DFT results

When off-center substitutional Cl at the Al site in monoclinic Mo3Al8 [C2/m] (Al(4i), nearest neighbor Al at 2.65 Å, β = 101°) is calculated with r2SCAN (remark: not checked against measurements), the formation energy above that of the most favorable Cl site, at the Al-rich extreme where the formation energy of a native defect falls to zero is 3.11 eV, the formation energy above that of the most favorable Cl site, at the Mo-rich extreme where the formation energy of a native defect falls to zero is 0.59 eV and the defect formation energy relative to the lowest-energy Cl site, with chemical potentials halfway between their extremes is 1.20 eV.